DFT results

| formula | space group | theory | calculated energy gap including spin-orbit interaction [eV] | crystallographic density D_x [g cm⁻³] | E_compound − E_competing phases [meV/atom] |
|---|---|---|---|---|---|
| PdCd15Ge8Si8P32 | P-4 | r²SCANh | 0.73 | 4.32 | 21 |